Calculated properties

At the r2SCAN meta-GGA level, La8 N4 O3 (C2/m) shows a magnetisation μ0M of 0.048 T and a spin polarisation at the Fermi level of -25 %.